crystal & system & method & remark & energy of the crystal that it was cut from relative to the bulk α (corundum, R-3c) phase [meV per cation] \\
\hline
(010)-cut slab of θ-Al₂O₃ (C2/m) with 3 cationic layers and vacuum on both sides & indexed on a 11.8 × 2.9 × 5.6 Å cell, bare & r²SCAN+rVV10 & not checked against measurements & 76.9 \\